am-InGaZnO$_4$, O atom (bonded to 3 Ga and 1 Zn; 3.19 Å from the defect) at an O vacancy holding one H (charge -1; as H on metal; the missing O was bonded to 2 In and 1 Zn; nearest metals In at 2.0 Å, In at 2.1 Å, Zn at 2.4 Å, Ga at 2.8 Å and Ga at 2.9 Å) by HSE06 on r²SCAN geometries (remark: such values missed their lab check; a learned potential made the glass; metals trap two of the electrons, and in HSE06 such forms are almost never as stable as charge +1) -> ¹⁷O quadrupolar coupling constant C_Q 3.47 MHz